HSE06-D3(BJ)//r2SCAN+rVV10 run on H-covered Si(110), reaction SiH3CH3(g) + H* → SiH2CH3* + H2(g) (exchange with a surface group; the molecule's Si atom gives one of its own H atoms to the leaving group, and takes the surface's) at a surface Si atom, 1.25 nm² cell (remark: not checked against measurements) finished: adsorption energy before reaction (negative if bound) = -0.27 eV, reaction energy (from the separated reactants to the separated products) = -0.16 eV, reaction energy (from the separated reactants to the adsorbed products, before desorption) = -0.22 eV, desorption energy of the gaseous product = 0.06 eV
hybrid DFT (HSE06) run on Si dangling bond (backed by two O and one Si) with Sb in place of the Si near the interface of SiO2 on Si(110), 1.4 Å into the amorphous SiO2 from interface 1 (remark: one site in one model) finished: net spin moment (charge state 0) = 0.00 μB, length of the Sb atom's shortest bond, to O (charge state 0) = 1.935 Å, intrinsic atomic orbital (IAO) charge of the Sb atom (charge state 0) = 1.18 e
HSE06-D3(BJ)//r2SCAN+rVV10 run on (110)-oriented ZnF2 surface, reaction Zn(C2H5)* + F* → Zn vacancy + ZnF(C2H5)(g) at a top Zn atom (originally bonded to 5 F), 1.65 nm² cell (remark: not checked against measurements; a state may be metastable) finished: desorption energy of the etch product = 2.15 eV
PBEsol on HSE06 geometries run on beta-Si3N4, Ge on the N site, charge -2, spin 1/2, on the N site with 3 Si at a mean 1.74 Å, about Cs symmetry, nucleus: N with 3 Si at 1.72 to 1.76 Å, 3.09 Å from the atom with the most spin (remark: this charge is never the stable one) finished: isotropic ¹⁴N hyperfine coupling a = 26.5 MHz, axial ¹⁴N hyperfine coupling b (A∥ = a + 2b) = 1.63 MHz, quadrupole coupling eQVzz/h of ¹⁴N = -2.13 MHz, net spin on the atom (in its Voronoi cell) = 0.055 electrons
HSE06-D3(BJ)//r2SCAN+rVV10 run on 2×1 reconstruction of the clean Ge(001) surface, reaction SiHCl3(g) → SiCl3* + H* (dissociative adsorption) at neighbouring atoms of two dimers in one row (bare Ge and bare Ge), 2.56 nm² cell (remark: r2SCAN+rVV10 missed its lab check on barriers) finished: activation barrier (from the adsorbed state) = 0.48 eV, transition-state energy (relative to the separated reactants) = -0.12 eV, reverse barrier = 1.58 eV, overall barrier (largest rise from any state to a later one) = 0.48 eV
scalar-relativistic CCSD(T) run on an isolated pair of neutral Ar and Mo atoms, lowest electronic state found, head-on collision, by centre-of-mass energy (remark: not checked against measurements) finished: distance of closest approach (at 1 eV) = 2.346 Å, distance of closest approach (at 3 eV) = 2.012 Å, distance of closest approach (at 10 eV) = 1.657 Å, distance of closest approach (at 30 eV) = 1.365 Å, distance of closest approach (at 100 eV) = 1.054 Å, distance of closest approach (at 300 eV) = 0.808 Å
G0W0 from r2SCAN + r2SCAN relaxation energies run on zinc-blende CdS [F-43m], Ta on Cd's site (remark: spin-orbit coupling matters here, and is left out; less sure for a partly filled d or f shell; an unsure finite-size correction; not converged with the cell's size; not checked against measurements) finished: transition level above valence band (+3/+2) = 1.36 eV
r2SCAN+rVV10 run on 8-formula-unit anatase TiO2 supercell with 1 Zr substituted for Ti, (101) film at -2% biaxial strain, space group Cm, the ideal anatase cell's axes (remark: this method missed its lab check; the cell is polar, so this may be a frozen ferroelectric's response; r2SCAN+rVV10 missed a lab check of how strain shifts anatase's soft mode) finished: soft-mode frequency along a = 227 cm-1, soft-mode frequency along b = 143 cm-1, soft-mode frequency along c = 310 cm-1, soft-mode share of the ionic permittivity along a = 0.33, soft-mode share of the ionic permittivity along b = 0.14, soft-mode share of the ionic permittivity along c = 0.31